Calculated properties

When GaTaY [P4/nmm, #129] is calculated with DFT-r2SCAN, the ΔE$_f$ is -0.4 eV per atom.